DFT results

At the GFN1-xTB (tight binding) level, SnGe3Si [Imm2] shows a volume per atom of 25.2 Å3/atom.
At the hybrid DFT (HSE06) level, ZnZr<sub>3</sub> [P-6m2, #187] shows a volume per atom of 21.8 Å3/atom.